First-principles data

Rh thermal ALD on Rh(111) with Rh(acac)(COD) as the precursor and H2O as the co-reactant, doses: 10 Pa for 2 s then 100 Pa for 10 s, with 5 s purges, acac: acetylacetonate, cod: 1,5-cyclooctadiene
functional: a mean-field microkinetic model on r2SCAN+rVV10//rev-vdW-DF2 (worse than guessing on published processes)
remark: this model missed its lab check; the model has no sink for the precursor's carbon, so any that stays limits growth; the slab's lower magnetic state isn't used; self-limited growth
net Rh atom uptake per ALD cycle at 400 °C: 1.7 atoms/nm²

thermal ALD of RhSi on Si-terminated MnP-type RhSi(011) (axes b < a < c) from RhCp(CO)2, then SiH4, then H2, doses: 10 Pa for 2 s then 100 Pa for 10 s then 100 Pa for 10 s, with 5 s purges
functional: a mean-field microkinetic model on rev-vdW-DF2 (worse than guessing on published processes)
remark: this model missed its lab check; the model has no sink for the precursor's carbon, so any that stays limits growth; no growth of RhSi, with solid SiC favoured; that may be false, as this functional puts deposition too far uphill
net Rh atom uptake per ALD cycle at 100 °C: 0.00 atoms/nm²
net Si atom uptake per ALD cycle at 100 °C: 0.00 atoms/nm²
net Rh atom uptake per ALD cycle at 200 °C: 0.00 atoms/nm²
net Si atom uptake per ALD cycle at 200 °C: 0.00 atoms/nm²